Relaxed structures from a DFT study of these cases:
- a Ga dangling bond (backed by three N) with added SH near the interface of Si3N4 on the polar faces of GaN
- a Ga dangling bond (backed by three N) near the interface of Si3N4 on the polar faces of GaN

They can include metastable forms and reference structures, such as a clean host or a free molecule. Learned potentials proposed many of the starting structures, and made any amorphous part.

A periodic cell (Ga75H21N146SSi50, charge +1, net moment 1 μB), relaxed in HSE06:
293
Lattice="11.4786 0 0 -0.4415 11.4701 0 -0.2932 -0.2245 23.9293" pbc="T T T"
H 7.242 10.298 0.021
N 10.161 1.232 0.452
N 0.03 6.629 0.537
N 9.183 4.403 0.687
N 6.996 1.967 0.808
N 3.841 2.716 0.839
N 0.763 3.566 0.837
N 6.133 4.984 0.761
N 2.169 8.859 0.826
N 10.539 9.637 0.781
N 4.306 11.09 0.779
N 1.687 0.435 0.854
N 3.059 5.778 0.873
N 8.306 7.358 0.924
N 5.268 8.079 0.89
N 7.418 10.402 1.007
Ga 8.738 2.502 1.254
Ga 10.134 7.841 1.342
Ga 9.231 10.97 1.314
Ga 6.533 0.273 1.443
Ga 3.377 0.903 1.449
Ga 0.406 1.682 1.36
Ga 5.695 3.175 1.402
Ga 10.952 4.877 1.412
Ga 4.755 6.264 1.409
Ga 1.783 7.031 1.354
Ga 0.843 10.183 1.381
Ga 2.584 4.087 1.459
Ga 7.846 5.565 1.453
Ga 3.919 9.336 1.484
Ga 7 8.614 1.556
N 0.356 1.746 3.335
N 8.799 2.509 3.267
N 10.968 4.837 3.332
N 1.693 7.092 3.339
N 10.107 7.848 3.303
N 9.221 10.941 3.291
N 6.538 0.198 3.394
N 3.48 0.95 3.399
N 5.659 3.267 3.361
N 2.572 4.006 3.401
N 7.877 5.554 3.373
N 4.819 6.32 3.378
N 3.914 9.364 3.402
N 0.817 10.124 3.355
N 7.005 8.614 3.459
Ga 7.013 1.999 3.943
Ga 1.685 0.453 3.967
Ga 10.091 1.239 3.978
Ga 3.906 2.74 4.008
Ga 0.804 3.516 3.982
Ga 9.211 4.274 3.968
Ga 6.105 5.035 4.01
Ga 3.028 5.813 3.964
Ga -0.049 6.608 4.002
Ga 8.353 7.338 4.008
Ga 5.233 8.085 4.049
Ga 2.127 8.861 4.003
Ga 10.531 9.647 3.957
Ga 7.457 10.428 3.995
Ga 4.35 11.156 4.039
N 1.692 0.461 5.948
N 10.091 1.227 5.946
N 7.008 1.991 5.916
N 0.812 3.522 5.942
N 9.215 4.284 5.921
N 3.028 5.815 5.933
N -0.061 6.592 5.95
N 2.139 8.873 5.95
N 10.527 9.647 5.916
N 7.456 10.415 5.947
N 3.911 2.752 5.958
N 6.119 5.039 5.954
N 8.345 7.348 5.951
N 5.232 8.098 5.984
N 4.354 11.156 5.982
Ga 6.568 0.212 6.578
Ga 3.465 0.971 6.575
Ga 0.38 1.741 6.583
Ga 8.76 2.504 6.558
Ga 5.68 3.251 6.573
Ga 2.588 4.034 6.564
Ga 10.977 4.803 6.563
Ga 7.885 5.56 6.553
Ga 4.788 6.305 6.588
Ga 1.717 7.089 6.579
Ga 10.104 7.88 6.585
Ga 7.007 8.628 6.566
Ga 3.899 9.371 6.594
Ga 0.811 10.14 6.573
Ga 9.217 10.908 6.582
N 6.564 0.201 8.545
N 3.48 0.975 8.529
N 8.752 2.513 8.514
N 5.676 3.247 8.53
N 2.595 4.035 8.526
N 10.986 4.812 8.518
N 7.883 5.573 8.495
N 4.794 6.295 8.54
N 1.722 7.092 8.527
N 10.109 7.908 8.538
N 7 8.632 8.516
N 3.896 9.357 8.539
N 0.817 10.127 8.538
N 9.215 10.905 8.548
N 0.387 1.744 8.574
Ga 1.735 0.422 9.137
Ga 10.06 1.229 9.118
Ga 9.206 4.311 9.112
Ga 6.133 5.025 9.146
Ga -0.05 6.616 9.125
Ga 8.337 7.36 9.113
Ga 5.239 8.086 9.132
Ga 4.341 11.138 9.141
Ga 6.994 1.986 9.171
Ga 3.907 2.762 9.177
Ga 0.845 3.56 9.155
Ga 3.022 5.812 9.188
Ga 2.138 8.862 9.207
Ga 7.446 10.398 9.177
Ga 10.552 9.679 9.252
N 9.205 4.344 11.043
N 8.349 7.381 11.032
N 1.75 0.407 11.086
N 10.044 1.249 11.08
N 7.001 1.969 11.149
N 3.904 2.767 11.143
N 6.147 4.988 11.105
N 3.01 5.811 11.141
N -0.054 6.646 11.051
N 5.251 8.049 11.075
N 4.31 11.084 11.084
N 0.843 3.572 11.173
N 2.143 8.847 11.178
N 7.437 10.4 11.158
N 10.557 9.743 11.291
Ga 0.379 1.74 11.438
Ga 10.958 4.887 11.637
Ga 6.489 0.166 11.715
Ga 3.504 0.952 11.733
Ga 8.775 2.577 11.69
Ga 7.877 5.628 11.71
Ga 4.804 6.254 11.703
Ga 10.094 7.9 11.728
Ga 7.003 8.587 11.703
Ga 3.933 9.279 11.739
Ga 5.672 3.222 11.755
Ga 1.678 7.062 11.817
Ga 9.144 10.996 11.833
Ga 2.619 4.062 11.909
Ga 0.91 10.125 11.984
H 3.531 1.028 13.341
H 1.9 1.066 13.456
N 6.105 0.051 13.557
S 0.554 0.947 13.566
N 8.994 2.933 13.55
N 10.807 5.198 13.579
N 8.096 5.764 13.627
N 5.013 6.086 13.604
N 10 7.815 13.629
N 6.986 8.267 13.595
N 1.407 7.118 13.745
N 4.059 8.668 13.746
N 2.937 4.26 13.804
N 9.029 0.001 13.947
N 5.568 3.12 13.882
H -0.001 4.545 14.004
N 1.56 9.785 14.01
H 6.535 3.395 14.089
Si 9.172 4.567 14.076
H 4.262 9.599 14.135
Si 8.406 7.407 14.153
Si 5.498 7.596 14.196
Si -0.215 6.835 14.27
Si 4.54 4.641 14.361
H 0.405 2.721 14.49
Si 2.393 8.317 14.5
H 9.303 10.948 14.491
Si 5.663 1.362 14.624
Si 6.962 11.178 14.624
Si 8.855 1.716 14.73
N 0.541 3.436 15.202
N 7.285 1.378 15.313
Si 2.169 3.925 15.29
Si 0.841 10.514 15.306
N 1.511 0.741 15.686
N 9.201 4.321 15.743
N 10.638 10.615 15.779
N 4.688 0.469 15.917
N 3.347 2.726 15.853
N 5.698 7.64 15.907
N 8.473 7.849 15.862
N 6.594 10.169 15.926
N 10.089 1.841 15.962
N -0.391 6.784 16.023
N 4.682 4.822 16.092
Si 10.604 3.472 16.208
N 2.81 8.03 16.192
Si 3.094 1.168 16.338
Si -0.183 0.766 16.401
H 9.008 5.101 16.354
N 1.947 5.261 16.421
Si 7.042 8.58 16.443
Si 9.803 7.573 16.915
Si 4.389 7.918 16.911
N 1.289 10.017 16.941
Si 5.294 10.853 16.936
Si 4.526 3.34 16.993
H 6.421 2.063 17.09
Si 3.438 5.395 17.222
Si 0.486 5.75 17.172
Si -0.354 10.173 17.391
N 4.254 9.571 17.528
N 11.059 4.214 17.643
Si 2.527 9.144 17.625
N 5.676 2.35 17.727
H 6.814 6.039 17.847
N 2.622 1.332 17.961
N 10.3 8.887 17.986
N -0.142 0.297 18.085
N 9.4 6.422 18.103
N 4.074 6.692 18.114
N 6.85 0.116 18.185
N 3.487 3.994 18.207
N 7.08 8.765 18.157
H 2.129 0.573 18.403
N 0.602 6.741 18.602
H 8.72 2.138 18.757
Si 7.929 5.981 18.808
Si 7.365 10.352 18.894
Si 2.676 2.727 18.964
Si 10.06 3.882 19.082
Si 5.896 1.27 19.166
N 9.651 2.199 19.154
N 2.115 8.835 19.35
N 8.356 4.417 19.351
Si 10.567 6.505 19.392
Si 10.348 0.674 19.49
N 8.969 10.658 19.533
Si 6.5 8.115 19.727
Si 10.095 9.279 19.683
Si 4.281 6.268 19.839
N 4.975 -0.077 19.956
N 1.299 3.019 19.977
Si 1.604 7.253 19.953
N 3.823 2.281 20.129
N 10.933 4.973 20.095
N 5.428 4.892 20.179
N 2.567 5.849 20.275
N 7.494 6.849 20.254
N 9.893 7.754 20.346
N 4.894 7.917 20.28
N 6.633 9.744 20.324
N 6.401 2.471 20.369
Si 7.111 4.038 20.448
N 2.139 0.308 20.511
Si 1.127 4.65 20.626
N -0.025 9.876 20.609
Si 1.722 10.051 20.594
Si 3.774 0.719 20.811
Si 4.901 3.355 20.768
Si 4.783 9.73 20.812
Si 1.134 1.589 21.07
H -0.377 10.689 21.13
N 10.995 0.918 21.174
Si 8.683 7.354 21.486
H 0.158 8.212 21.511
N 0.7 7.351 21.557
N 3.143 9.883 21.678
Si 7.262 10.085 21.922
N 8.371 0.272 22.161
N 7.363 4.295 22.18
N 0.776 4.822 22.331
N 8.194 8.732 22.325
N 4.519 3.628 22.419
N 9.541 6.013 22.37
N 5.531 10.144 22.405
H 7.567 0.813 22.497
N 4.076 0.933 22.48
Si 9.804 1.251 22.532
N 1.679 2.298 22.544
N 10.121 3.025 22.53
H 5.489 6.113 22.558
Si -0.17 6.225 22.649
Si 8.969 4.386 22.845
Si 5.787 4.718 22.943
Si 0.379 3.346 23.048
Si 4.057 10.826 22.964
Si 3.429 2.402 23.05
H 1.933 8.635 23.735
H 10.176 9.397 23.692
H 7.958 7.293 23.846
H 5.016 7.907 23.802
